Calculated properties

BaCaZr2O6 (Amm2) by MACE-MPA-0 (machine-learned potential) => lowest zone-center optical phonon frequency (negative if imaginary) -93.07 1/cm
cubic SbF3 (Fm-3m) by PBE => lowest zone-center optical phonon frequency (negative if imaginary) -207.4 1/cm
Mg4N (Pm-3m) by PBE => lowest zone-center optical phonon frequency (negative if imaginary) 200.3 1/cm
rhombohedral Zn3CdS2Se2 (R3m), ε_biax = +1.2% in the (11-20) plane by PBEsol => lowest zone-center optical phonon frequency (negative if imaginary) 38.56 1/cm
tetragonal BiOCl (P4/nmm) by PBE+D3(BJ) => lowest zone-center optical phonon frequency (negative if imaginary) 69.65 1/cm, mean electronic dielectric constant ε_∞ 6.152, polarization-averaged long-wavelength refractive index 2.480, birefringence (n_e − n_o) -0.276 [lab value: refractive index = 2.15 (tetragonal, E0_1 type, at 589 nm), size of the birefringence = 0.03 (bismoclite, at 589 nm)]
tetragonal In2ZnSe4 (I-4), +2% biaxial strain in (001), no Poisson relaxation by PET-OMAD-S (machine-learned potential) => lowest zone-center optical phonon frequency (negative if imaginary) 65.79 1/cm
trigonal Co2Mn (P-3m1), at a pressure of 7.5 GPa by PET-OMAD-S (machine-learned potential) => lowest zone-center optical phonon frequency (negative if imaginary) 142.7 1/cm
Mg2GeSiO6 (R3) by SevenNet-0+D3(BJ) (machine-learned potential) => lowest zone-center optical phonon frequency (negative if imaginary) 230.8 1/cm